Crystal  Symmetry  Theory  Result
BCa₂ClO₃  P2₁/c  r²SCAN  stiffness matrix element C44 43.3 GPa; stiffness matrix element C55 24.4 GPa; stiffness matrix element C66 41.4 GPa; stiffness matrix element C15 -1.7 GPa; stiffness matrix element C25 1.9 GPa; stiffness matrix element C35 -5.3 GPa
As₃SiZr₂  P4̄m2  r²SCAN  stiffness matrix element C11 212 GPa; stiffness matrix element C12 79.6 GPa; stiffness matrix element C13 62.9 GPa; stiffness matrix element C33 241 GPa; stiffness matrix element C44 30.9 GPa; stiffness matrix element C66 114 GPa